Calculated properties

[PBEsol + Landauer transport] Mn substituting for Cu at the (101)[010] symmetric tilt grain boundary in θ-CuAl2, 1.08 solute atoms per nm² (remark: the same calculation in r2SCAN missed its lab check on pure metals' clean boundaries; a lower structure of the clean boundary exists; the solute hardly binds there; the solute's site lies off the boundary plane; what a magnetic solute adds depends strongly on the functional; the functionals differ on the solute's moment; may not be converged): change in specific resistance relative to the clean grain boundary = 0.119 fΩ m², specific resistance = 0.757 fΩ m², mean reflection coefficient for electrons = 43.4 %, G/A (Landauer) = 0.5730 ×10¹⁵ S/m²
[r²SCAN + Landauer transport] silicon on the Al sublattice at the Σ3 (111)[1-10] symmetric tilt grain boundary in RuAl with the CsCl structure, 3.24 solute atoms per nm² (remark: this method missed its lab check on pure metals' clean boundaries; the solute hardly binds there; the solute's site lies off the boundary plane; may not be converged): change in specific resistance relative to the clean grain boundary = -0.1 fΩ m², specific resistance = 1.40 fΩ m², mean reflection coefficient for electrons = 66.0 %, G/A (Landauer) = 0.4715 ×10¹⁵ S/m²
[r²SCAN + Landauer transport] tungsten impurity in the Σ = 5 (001) twist grain boundary of bcc molybdenum, substituting for Mo, 1.01 solute atoms per nm² (remark: this method missed its lab check on pure metals' clean boundaries; the solute hardly binds there; the solute's site lies off the boundary plane; may not be converged): change in specific resistance relative to the clean grain boundary = 0.010 fΩ m², specific resistance = 1.12 fΩ m², mean reflection coefficient for electrons = 58.1 %, G/A (Landauer) = 0.5180 ×10¹⁵ S/m²
[r²SCAN + Landauer transport] Ag-doped Σ7 (321)[-111] symmetric tilt grain boundary of fcc Cu, substituting for Cu, 4.18 solute atoms per nm² (remark: this method missed its lab check on pure metals' clean boundaries; the solute changed the boundary's structure; may not be converged): change in specific resistance relative to the clean grain boundary = 0.030 fΩ m², specific resistance = 0.186 fΩ m², mean reflection coefficient for electrons = 17.6 %, G/A (Landauer) = 0.9433 ×10¹⁵ S/m²
[PBEsol + Landauer transport] Cl at the Σ5 (001) twist grain boundary in fcc Rh, substituting for Rh, 2.77 solute atoms per nm² (remark: the same calculation in r2SCAN missed its lab check on pure metals' clean boundaries; may not be converged): change in specific resistance relative to the clean grain boundary = 0.116 fΩ m², specific resistance = 0.537 fΩ m², mean reflection coefficient for electrons = 55.9 %, G/A (Landauer) = 1.041 ×10¹⁵ S/m²
[PBEsol + Landauer transport] MnP-type NiSi (011) twin boundary with Al in place of Ni, 1.51 solute atoms per nm² (remark: the same calculation in r2SCAN missed its lab check on pure metals' clean boundaries; may not be converged): change in specific resistance relative to the clean grain boundary = -0.020 fΩ m², specific resistance = 1.76 fΩ m², mean reflection coefficient for electrons = 50.1 %, G/A (Landauer) = 0.2844 ×10¹⁵ S/m²
[LAK + Landauer transport] interstitial C at the asymmetric 70° grain boundary (10 -6 -4 1)/(8 -6 -2 -9) in hcp Ru, site ranked 1 of 94 from the most stable by a learned potential, 0.99 solute atoms per nm² (remark: the same calculation in r2SCAN missed its lab check on pure metals' clean boundaries): change in specific resistance relative to the clean grain boundary = -0.019 fΩ m², specific resistance = 0.746 fΩ m², mean electron reflectance with the (10 -6 -4 1) grain as the incident side = 51.2 %, mean electron reflectance with the (8 -6 -2 -9) grain as the incident side = 57.0 %, G/A (Landauer) = 0.7254 ×10¹⁵ S/m²
[LAK + Landauer transport] copper on the Ni sublattice at the Σ3 (112)[1-10] symmetric tilt grain boundary in NiAl with the CsCl structure, 2.49 solute atoms per nm² (remark: the same calculation in r2SCAN missed its lab check on pure metals' clean boundaries; may not be converged): change in specific resistance relative to the clean grain boundary = 0.011 fΩ m², specific resistance = 0.317 fΩ m², mean reflection coefficient for electrons = 24.9 %, G/A (Landauer) = 0.7852 ×10¹⁵ S/m²
[LAK + Landauer transport] Si substituting for Ti at the (011) twin boundary in C54 TiSi2, 3.53 solute atoms per nm², with a the shortest axis and c the longest (remark: the same calculation in r2SCAN missed its lab check on pure metals' clean boundaries; may not be converged): change in specific resistance relative to the clean grain boundary = 0.805 fΩ m², specific resistance = 1.62 fΩ m², mean reflection coefficient for electrons = 49.9 %, G/A (Landauer) = 0.3082 ×10¹⁵ S/m²
[LAK + Landauer transport] Cl substituting for Si at the Σ3 (112)[1-10] symmetric tilt grain boundary in fluorite CoSi2, 0.96 solute atoms per nm² (remark: the same calculation in r2SCAN missed its lab check on pure metals' clean boundaries; may not be converged): change in specific resistance relative to the clean grain boundary = -0.42 fΩ m², specific resistance = 1.38 fΩ m², mean reflection coefficient for electrons = 52.7 %, G/A (Landauer) = 0.3813 ×10¹⁵ S/m²
[PBEsol + spin-orbit coupling + Landauer transport] fcc Ir Σ11 (113)[1-10] symmetric tilt GB with Zn at the boundary, substituting for Ir, 8.16 solute atoms per nm² (remark: the same calculation in r2SCAN missed its lab check on pure metals' clean boundaries; may not be converged): change in specific resistance relative to the clean grain boundary = 0.383 fΩ m², specific resistance = 0.711 fΩ m², mean reflection coefficient for electrons = 58.0 %, G/A (Landauer) = 0.8147 ×10¹⁵ S/m²
[r²SCAN + Landauer transport] symmetric [1-10] tilt grain boundary on the (112) plane of C11b MoSi2 containing Mg in place of Mo, 1.22 solute atoms per nm² (remark: this method missed its lab check on pure metals' clean boundaries; the functionals differ widely on the added resistance; may not be converged; sensitive to the cell, as the crystal has few channels): change in specific resistance relative to the clean grain boundary = -0.3 fΩ m², specific resistance = 14.6 fΩ m², mean reflection coefficient for electrons = 65.4 %, G/A (Landauer) = 0.04491 ×10¹⁵ S/m²